Simulation summary

When MgTeO4 [Cmmm] is calculated with r2SCAN, the r2SCAN gap without the coupling is 1.65 eV.
We ran r2SCAN on K4Mg3Cl10 [I4/mmm] and found that its r2SCAN gap without the coupling is 5.57 eV.
When Cs2TlAlH6 [Fm-3m] is calculated with r2SCAN, the r2SCAN gap without the coupling is 1.47 eV.
We ran r2SCAN on KCuIF [P3m1] and found that its r2SCAN gap without the coupling is 2.06 eV.
We ran r2SCAN on Th3Bi4 [I-43d] and found that its r2SCAN gap without the coupling is 0.30 eV.
We ran r2SCAN on Ag8SeF6 [R-3] and found that its r2SCAN gap without the coupling is 0.09 eV.
When C9H8F7NSi [P-1] is calculated with r2SCAN, the r2SCAN gap without the coupling is 2.92 eV.
When Rb2Ni2PtSe4 [Fmmm] is calculated with r2SCAN, the r2SCAN gap without the coupling is 0.86 eV.
We ran r2SCAN on YMg2PaS6 [R3] and found that its r2SCAN gap without the coupling is 2.16 eV.
We ran r2SCAN on C2H3CuN4S [P2_1/c] and found that its r2SCAN gap without the coupling is 2.45 eV.
We ran r2SCAN on Sr2LaTaN4 [Pmn2_1] and found that its r2SCAN gap without the coupling is 2.15 eV.
When sodium ditungstate [Cmc2_1] is calculated with r2SCAN, the r2SCAN gap without the coupling is 2.65 eV.